Computed values

According to r²SCAN ΔSCF on r²SCAN+rVV10 geometries, a Cl atom (bonded to O of the surface) of reacted Cl2 (split into Cl (on Hf) and Cl (on O)) on HfO₂(001) (monoclinic, clean surface) (coverage = 0.95/nm2) (remark: not checked against measurements; the surface is metastable, as it has a lower form; other products may be lower; less sure, as electrons probably drifted into a level that the hole pulls down) has a ΔBE(Cl 2p3/2) vs. Cl bonded to Cl in Cl₂(g) of -1.42 eV and a final-state relaxation contribution to the Cl 2p3/2 chemical shift referenced to Cl bonded to Cl in the free Cl₂ molecule of -2.02 eV.